Calculated properties

r²SCAN gives gallium replacing silicon (next to 4 Hf and 4 Si) in HfSi2 (C2/c) (substitution level 1/20) an average DOS within approximately ±0.4 eV of the Fermi level of 0.200 states/eV per atom.
DFT-LDA predicts that the (001) Ba2CoN2 surface (I4/mmm) (d_slab = 19.0 Å) has a total magnetic moment per atom of 0.20 μ_B/atom.
TASK predicts that the (11-20) LaTiNi2Ge2 surface (P-3m1) (d_slab = 4.1 Å) has a calculated energy band gap of 0.00 eV.
MS0 gives MgMnPd6 (I4mm) an average DOS within approximately ±0.4 eV of the Fermi level of 0.695 states/eV per atom, a spin polarization near the Fermi level of -12.42 % and a maximum local spin moment of 4.177 μ_B.
GGA-PBEsol gives Hg3Mg2S4Se (Imm2) a ΔEf of -0.57 eV per atom.
r²SCAN gives a neutral vacancy on the aluminum sublattice (next to 8 Al and 2 Fe) in LaFeAl11 (P-1) (26-atom simulation cell, with respect to the elemental phases) a defect formation energy of 0.77 eV.
SevenNet-l3i5+D3(BJ) (machine-learned potential) predicts that SrGeOSe2 (P212121) (remark: without LO-TO splitting) has a highest Γ-point phonon frequency of 664 cm⁻¹.
GGA-PBEsol gives Nb2ZrVB3 (Cm) a vL (polycrystal) of 6.936 km/s, a S-wave velocity of the polycrystalline material of 3.916 km/s and an elastic Debye temperature θD of 547.2 K.